compound, method, remark, pK_a at 25 °C
aqueous hydrolysis step [SiF4(OH)]⁻ + H2O → [SiF4(OH)2]²⁻ + H⁺, PBE0-D3(BJ)/SMD//B3LYP-D4 with no outer waters and a literature proton hydration energy, the same calculation in ωB97M-V/SMD missed its lab check; the method's mean absolute error on like measurements is 4.1 log units, 18.3